Calculated properties

* the bcc Mo(110) / about 10 Å of melt-quenched TiN / bcc Mo(110) junction, mean of 3 small samples, listed from the bottom up, close-packed rows parallel: r²SCAN (remark: this method missed its lab check; a learned potential made the glass; the film has reacted with the leads) rigid-separation work at the weakest cleavage plane 4.69 J/m^2, work of separation with relaxation, at the weakest rigid cut 3.16 J/m^2
* MoI2_ads + H_ads → MoI_ads + HI_ads on the Si termination of hexagonal MoSi2(10-11): rev-vdW-DF2 (remark: this method puts whole depositions too far uphill) reaction energy at infinite separation of the adsorbed species 1.44 eV
* SiPh(OMe)3 adsorbed on amorphous SiO2 with 4.1 F per nm², molecular adsorption, coverage 0.69 nm⁻²: r²SCAN+rVV10 (remark: one small patch, and a learned potential made the glass; the surface is metastable, as it has a lower form) shortest nonbonded O···Si distance between adsorbate O and surface Si 3.18 Å
* porous organosilicate glass (SiCOH) with two methyl groups to three Si (modelled as Si27C18O45H54), one CO2 molecule, at one cell's bottleneck, centred 2.39 Å from the nearest atom of the undisturbed glass, closest contact O to H 2.54 Å: PBE0-D3(BJ) on r²SCAN+rVV10 geometries (remark: not checked against measurements; the glass is a bond-switching model; the gas only turns or shifts at the saddle; a lower path may be missing; the top is approximate, as no saddle converged) gas permeation barrier, taken as the maximum insertion energy along the easiest path through the glass with respect to the free gas -0.18 eV, percolation barrier for diffusion through the glass, measured from the deepest site 0.16 eV
* electron-impact cracking of CF3CH=CHF gas to CHFCHCF2⁺ + F + 2e⁻, parent molecule: (E)-1,3,3,3-tetrafluoropropene: B2GP-PLYP-D3(BJ)//ωB97X-D3(BJ) (remark: this method's mean absolute error is over its lab check's limit) thermodynamic threshold (T = 0 K) 12.41 eV
* gaseous TiCpMe3, name: (cyclopentadienyl)trimethyltitanium: binary-encounter-Bethe (BEB) theory on Hartree-Fock orbitals with an ωB97M-V threshold (remark: not checked against measurements; Hartree-Fock's electronic state may differ from DFT's) total electron ionization cross section at 10 eV 0.311 Å², total electron ionization cross section at 12 eV 1.46 Å², total electron ionization cross section at 15 eV 3.53 Å², total electron ionization cross section at 20 eV 8.67 Å², total electron ionization cross section at 30 eV 16.0 Å², total electron ionization cross section at 50 eV 22.0 Å²
* initially bare α-Al2O3(0001), after adsorbing 10.2 HBr per nm², 1.37 nm² cell: r²SCAN+rVV10 (remark: a rebuilt layer, which a real surface needn't reach) q_H from Bader charge analysis, averaged over added H with 1 O in the first coordination shell 0.62 e, d(H-O), mean for added H bonded to 1 O 0.997 Å
* Si in place of Mo in the Mo(110)/Al2O3 (amorphous)/Mo(110) heterostructure with a surplus of 6.2 O per nm², interface 1, first electrode layer from the oxide, 6 molybdenum and 3 oxygen neighbours, N = 8.9×10¹³ cm⁻²: GGA-PBEsol (remark: one site in one model; not checked against measurements) formation energy at the electrode's Fermi level (against Si and bcc Mo) -0.42 eV
* gas-phase dissociative ionization e⁻ + SiMeBr3 → SiMeBr2⁺ + Br + 2 e⁻: ωB97M-V//ωB97X-D3(BJ) (remark: not checked against measurements) thermodynamic threshold (T = 0 K) 11.00 eV
* amorphous In-Zn oxide (In:Zn = 2:1), In atom (bonded to 6 O; 3.26 Å from the defect) at an O vacancy (charge 0; the missing O was bonded to 3 In; nearest metals In at 1.4 Å, In at 2.1 Å, In at 2.4 Å, In at 3.3 Å and In at 3.3 Å): HSE06 on r²SCAN geometries (remark: such values missed their lab check, which had only other elements; a learned potential made the glass) C_Q (e²qQ/h) of ¹¹⁵In 187 MHz
* gas-phase dissociative electron attachment e⁻ + SiHMe → SiH⁻ + CH3: B2GP-PLYP-D3(BJ)//ωB97X-D3(BJ) (remark: not checked against measurements) thermodynamic threshold (T = 0 K) 1.89 eV
* zinc-blende GaP (F-43m), vacancy of Ga, charge -2, spin 1/2, about C3v symmetry, nucleus: Ga with 4 P at 2.33 to 2.40 Å, 5.8 Å from the atom with the most spin, mean of 3 alike: HSE (remark: the isotropic part lacks core polarization) principal value of A(⁶⁹Ga) closest to zero 26.6 MHz, ⁶⁹Ga A-tensor eigenvalue of intermediate magnitude 27.0 MHz, ⁶⁹Ga A-tensor eigenvalue of largest magnitude 37.6 MHz
* gaseous BCl3(OMe2), name: trichloro(dimethyl ether)boron: ωB97M-V//ωB97X-D3(BJ) cation relaxation energy (E_relaxed − E_neutral geometry) -0.54 eV
* C (Fd-3m), slip by 1/2[1-10] on (111), in the shuffle set, under 2% tensile biaxial strain in the plane: r²SCAN modulus of the Burgers vector for this slip 2.568 Å
* oxidation of the Si–H bond in SiH2F-H by peracetic acid in aqueous solution, 3 additional explicit water molecules, 1 M etchant, stepwise oxidation: PBE0-D3(BJ)/SMD//B3LYP-D4 (remark: this method missed its lab check) Gibbs energy of activation at 25 °C taken as the largest increase from the reactants or any preceding minimum 71.5 kJ mol⁻¹, log10(k_Eyring/s⁻¹) per bond at 25 °C with 1 mol/L etchant 0.3
* amorphous 3:1:2 indium-gallium-zinc oxide, O atom (bonded to 2 In and 2 Zn; 2.73 Å from the defect) at an O vacancy holding one H (charge +1; as H on metal; the missing O was bonded to 4 In; nearest metals In at 2.0 Å, In at 2.3 Å, In at 2.4 Å, In at 2.4 Å and In at 3.4 Å): r²SCAN (remark: not checked against measurements; a learned potential made the glass; the structure isn't a minimum in HSE06; includes a lasting rearrangement of the glass; without the cell's charged background, about 0.2 eV higher per unit of positive charge; with the core hole its sign may differ) O 1s binding energy shift in the initial-state approximation, relative to the O mean in the pristine film 0.39 eV, initial-state ΔBE(O 1s) vs. the same atom without the defect 0.06 eV
* gas-phase abstraction Ru(chd)(CO)3 + Cl → Ru(cyclo[CH2CHCHCHCHCH])(CO)3 + HCl, chd: 1,3-cyclohexadiene: PBE0-D3(BJ)//ωB97X-D3(BJ) (remark: the same calculation in ωB97M-V missed its lab check on transition metals' reaction enthalpies) heat of reaction ΔH at 298 K -70.1 kJ mol⁻¹
* a-TiO2 (4.1 OH/nm²), reaction O-H* + MoCl5 → O-MoCl4* + HCl at a full inhibitor layer of aniline (bound by aniline + OH* → C6H6N* + H2O; 2.7 per nm²), less one molecule per cell,, 1.46 nm² of surface per supercell: HSE06-D3(BJ)//r²SCAN+rVV10 (remark: not checked against measurements; one patch of a glass that a learned potential made) energy of the separated products relative to the separated reactants -0.98 eV
* electron-impact ion-pair formation from gas-phase C2H4 giving C2H3⁺ and H⁻, parent molecule: ethylene: PBE0-D3(BJ)//ωB97X-D3(BJ) (remark: not checked against measurements) thermodynamic threshold (T = 0 K) 12.67 eV
* GaAl7N8 (Cm), Hf on Al's site, an ordered alloy, on the 4b site with 4 N neighbours at a mean 1.89 Å, with the pure elements as reservoirs: HSE (remark: a lower state may be missing; a hybrid suits this metal reservoir poorly; not checked against measurements) defect formation enthalpy with the Fermi energy at midgap 0.55 eV, defect charge state q (E_F at midgap) 1 e, E_form at the VBM (q = +1) -2.06 eV, E_form at the VBM (q = 0) 2.69 eV, E_form at the VBM (q = -2) 13.13 eV
* Cl/ML-MoS2 at 11.5 Cl per nm², periodic surface cell, 1.40 nm² in area: r²SCAN+rVV10 (remark: a rebuilt layer, which a real surface needn't reach) pre-modification mean Bader charge, lifted surface S bonded to 1 added Cl -0.66 e, mean q_Bader(S) after modification, lifted surface S bonded to 1 added Cl atoms 0.33 e
* the gas-phase dissociative ionization e⁻ + Co(CO)(NO)(PH3) → Co(CO)(PH3)⁺ + NO + 2 e⁻: r²SCAN-D4//ωB97X-D3(BJ) (remark: not checked against measurements) thermodynamic threshold (T = 0 K) 8.95 eV
* zinc-blende GaAs (F-43m), Gd on Ga's site, neutral, 1e20 defects/cm³: PBEsol (partly with r²SCAN force constants) + T-matrix and Boltzmann transport (remark: the same calculation in r2SCAN missed its lab check; from a small supercell, whose images affect the defect strongly) lattice thermal conductivity (T = 300 K, boundary mean free path Λ_b = 20 nm) 4.63 W/m·K, lattice thermal conductivity (T = 300 K, boundary mean free path Λ_b = 100 nm) 8.05 W/m·K, lattice thermal conductivity (T = 300 K, boundary mean free path Λ_b = 1000 nm) 11.7 W/m·K
* Si (silicon), defect pair of a Cr interstitial and a C substitutional, ground-state structure at each charge state q: r²SCAN (remark: the pair may not be bound) donor level (+/0) above E_v 0.28 eV, ∂(ε(+1/0) − E_VBM)/∂P 41 meV/GPa, d[E_C − ε(+1/0)]/dP -59 meV/GPa